Computed values

Q: What does SCAN give for a sheet of MoSSe (-1.5% biaxial strain in its plane)?
A: The E(ε) − E(0) is 6.747 meV atom⁻¹ and the average in-plane stress (tensile positive) is -2.484 N/m.

Q: What does revTPSS give for Al3TaTi2 (Pmmm) ((100) in-plane biaxial strain of +3%)?
A: The average DOS within approximately ±0.2 eV of the Fermi level is 0.679 states/eV per atom.